Calculated properties

Compound & Case & Functional & Remark & Result \\
\hline
amorphous mixed oxide of indium, gallium and zinc in the atomic proportions 3:1:2 & Zn atom (bonded to 4 O; 3.92 Å from the defect) at interstitial H (charge -1; as H on metal; nearest metals In at 1.8 Å, Zn at 2.0 Å, Ga at 2.7 Å, In at 2.8 Å and Zn at 2.9 Å) & HSE06 on r2SCAN geometries & such values missed their lab check; a learned potential made the glass; usually not the lowest form at this charge; includes a lasting rearrangement of the glass & quadrupole coupling C_Q of ⁶⁷Zn -20.9 MHz \\
amorphous InGaZnO4 (cooled at 3 K/ps) & Zn atom (bonded to 5 O at 1.92 to 2.17 Å), defect-free, quenched sample 6 & r2SCAN with semicore states & such values missed their lab check; a learned potential made the glass; the sign means little, as η is near 1 & quadrupole coupling C_Q of ⁶⁷Zn -14.9 MHz \\
amorphous In-Zn-O with In:Zn = 1:2 & Zn atom (bonded to 4 O; 3.08 Å from the defect) at an O vacancy (charge +2; the missing O was bonded to 4 Zn; nearest metals Zn at 2.0 Å, Zn at 2.4 Å, Zn at 2.8 Å, Zn at 2.8 Å and Zn at 3.1 Å) & LAK on r2SCAN geometries & such values missed their lab check; a learned potential made the glass; includes a lasting rearrangement of the glass & quadrupole coupling C_Q of ⁶⁷Zn 15.3 MHz \\
amorphous Ga-Zn-O with Ga:Zn = 1:5 & Zn atom (bonded to 4 O; 2.99 Å from the defect) at an O vacancy holding one H (charge +1; as H on metal; the missing O was bonded to 2 Ga and 1 Zn; nearest metals Ga at 1.7 Å, Zn at 2.0 Å, Ga at 2.9 Å, Zn at 3.1 Å and Ga at 3.4 Å) & LAK on r2SCAN geometries & such values missed their lab check; a learned potential made the glass & quadrupole coupling C_Q of ⁶⁷Zn 47.9 MHz \\
amorphous In-Ga-Zn oxide (In:Ga:Zn = 3:2:1) & Zn atom (bonded to 5 O at 1.93 to 2.37 Å), defect-free, quenched sample 6 & LAK on r2SCAN geometries & such values missed their lab check; a learned potential made the glass & quadrupole coupling C_Q of ⁶⁷Zn 31.2 MHz \\
amorphous mixed oxide of indium, gallium and zinc in the atomic proportions 1:3:6 & Zn atom (bonded to 5 O at 1.92 to 2.33 Å), defect-free, quenched sample 6 & r2SCAN with semicore states & such values missed their lab check; a learned potential made the glass & quadrupole coupling C_Q of ⁶⁷Zn -18.5 MHz \\
amorphous In-Zn-O with In:Zn = 1:3 & Zn atom (bonded to 4 O; 3.93 Å from the defect) at an O vacancy holding two H (charge +2; as one H on metal and a hydroxyl; the missing O was bonded to 1 In and 3 Zn; nearest metals In at 1.9 Å, Zn at 2.2 Å, Zn at 2.2 Å, Zn at 2.3 Å and In at 3.3 Å) & HSE06 on r2SCAN geometries & such values missed their lab check; a learned potential made the glass & quadrupole coupling C_Q of ⁶⁷Zn 16.5 MHz \\
amorphous Ga-Zn-O with Ga:Zn = 1:1 & Zn atom (bonded to 4 O and 1 H; to 4 O without the defect; 1.46 Å from the defect) at an O vacancy holding one H (charge -1; as H on metal; the missing O was bonded to 1 Ga and 2 Zn; nearest metals Zn at 1.5 Å, Zn at 2.1 Å, Ga at 2.7 Å, Ga at 2.9 Å and Ga at 3.4 Å) & LAK on r2SCAN geometries & such values missed their lab check; a learned potential made the glass; metals trap two of the electrons & quadrupole coupling C_Q of ⁶⁷Zn 39.1 MHz \\
amorphous mixed oxide of indium, gallium and zinc in the atomic proportions 5:1:6 & Zn atom (bonded to 5 O; 2.88 Å from the defect) at an O vacancy (charge +2; the missing O was bonded to 4 Zn; nearest metals Zn at 2.5 Å, Zn at 2.6 Å, Zn at 2.6 Å, Zn at 2.9 Å and Zn at 3.0 Å) & LAK on r2SCAN geometries & such values missed their lab check; a learned potential made the glass & quadrupole coupling C_Q of ⁶⁷Zn 24.2 MHz \\
amorphous mixed oxide of indium, gallium and zinc in the atomic proportions 1:1:2 & Zn atom (neighbours O at 1.86, 1.89 and 1.96 Å; nearest metal Ga at 2.94 Å; 2.38 Å from the defect) at an O vacancy (charge +2; the missing O was bonded to 1 In and 2 Zn; nearest metals Zn at 2.0 Å, Zn at 2.4 Å, In at 2.7 Å, Ga at 3.1 Å and Ga at 3.5 Å) & HSE06 on r2SCAN geometries & such values missed their lab check; a learned potential made the glass & quadrupole coupling C_Q of ⁶⁷Zn 52.2 MHz; field-gradient asymmetry η 0.54 \\
amorphous mixed oxide of indium, gallium and zinc in the atomic proportions 1:1:4 & Zn atom (bonded to 5 O at 1.98 to 2.16 Å), defect-free, quenched sample 5 & r2SCAN with semicore states & such values missed their lab check; a learned potential made the glass & quadrupole coupling C_Q of ⁶⁷Zn -11.6 MHz \\
amorphous In-Zn-O with In:Zn = 2:1 & Zn atom (bonded to 4 O at 1.94 to 2.14 Å), defect-free, quenched sample 5 & r2SCAN with semicore states & such values missed their lab check; a learned potential made the glass & quadrupole coupling C_Q of ⁶⁷Zn 33.2 MHz \\
amorphous In-Zn-O with In:Zn = 1:5 & Zn atom (bonded to 4 O at 1.88 to 2.12 Å), defect-free, quenched sample 6 & r2SCAN with semicore states & such values missed their lab check; a learned potential made the glass & quadrupole coupling C_Q of ⁶⁷Zn -27.3 MHz \\
amorphous mixed oxide of indium, gallium and zinc in the atomic proportions 1:2:1 & Zn atom (bonded to 4 O; to 5 O without the defect; 2.86 Å from the defect) at interstitial H (charge -1; as H on metal; nearest metals Ga at 1.6 Å, In at 2.1 Å, Zn at 2.9 Å, Zn at 3.4 Å and Zn at 3.4 Å) & HSE06 on r2SCAN geometries & such values missed their lab check; a learned potential made the glass; usually not the lowest form at this charge; includes a lasting rearrangement of the glass & quadrupole coupling C_Q of ⁶⁷Zn -14.8 MHz \\
amorphous mixed oxide of indium, gallium and zinc in the atomic proportions 2:3:1 & Zn atom (bonded to 5 O; 2.63 Å from the defect) at interstitial H (charge -1; as H on metal; nearest metals In at 1.8 Å, Ga at 1.9 Å, In at 2.5 Å, Zn at 2.6 Å and In at 3.2 Å) & r²SCAN & such values missed their lab check; a learned potential made the glass; usually not the lowest form at this charge & quadrupole coupling C_Q of ⁶⁷Zn -5.2 MHz; field-gradient asymmetry η 0.82 \\
amorphous Ga-Zn-O with Ga:Zn = 5:1 & Zn atom (bonded to 4 O; 3.93 Å from the defect) at an O vacancy with one H 2.4 Å away (charge -1; as H on metal; the missing O was bonded to 2 Ga and 1 Zn; the metals nearest to the vacant site are Ga at 1.5 Å, Zn at 1.7 Å, Ga at 2.1 Å, Ga at 2.6 Å and Ga at 2.9 Å) & HSE06 on r2SCAN geometries & such values missed their lab check; a learned potential made the glass; metals trap two of the electrons & quadrupole coupling C_Q of ⁶⁷Zn -25.8 MHz \\
amorphous Ga-Zn-O with Ga:Zn = 1:2 & Zn atom (bonded to 4 O; 3.93 Å from the defect) at an O vacancy holding one H (charge +1; as H on metal; the missing O was bonded to 1 Ga and 2 Zn; nearest metals Ga at 1.7 Å, Zn at 1.9 Å, Zn at 3.3 Å, Zn at 3.3 Å and Ga at 3.3 Å) & HSE06 on r2SCAN geometries & such values missed their lab check; a learned potential made the glass & quadrupole coupling C_Q of ⁶⁷Zn 20.0 MHz \\
amorphous In-Ga-Zn oxide (In:Ga:Zn = 2:1:3) & Zn atom (bonded to 4 O; 2.83 Å from the defect) at an O vacancy (charge +2; the missing O was bonded to 3 In and 1 Zn; nearest metals In at 2.3 Å, In at 2.3 Å, In at 2.4 Å, Zn at 2.8 Å and Zn at 3.3 Å) & r²SCAN & such values missed their lab check; a learned potential made the glass & quadrupole coupling C_Q of ⁶⁷Zn 27.2 MHz; field-gradient asymmetry η 0.73 \\
amorphous Ga-Zn-O with Ga:Zn = 2:1 & Zn atom (bonded to 4 O; 3.37 Å from the defect) at an O vacancy holding one H (charge +1; as H on metal; the missing O was bonded to 2 Ga and 2 Zn; nearest metals Zn at 1.9 Å, Ga at 1.9 Å, Zn at 2.4 Å, Ga at 2.4 Å and Zn at 3.4 Å) & r²SCAN & such values missed their lab check; a learned potential made the glass & quadrupole coupling C_Q of ⁶⁷Zn 17.0 MHz; field-gradient asymmetry η 0.69 \\